DFT results

wurtzite Al0.67Sc0.33N alloyed with Ca and Ti at 8.33% and 8.33% of the cation sites, respectively, stress-free, Al24Sc16Ti4Ca4N48 SQS supercell, one configuration, monodomain by r2SCAN+rVV10 → clamped-ion elastic constant C33 331 GPa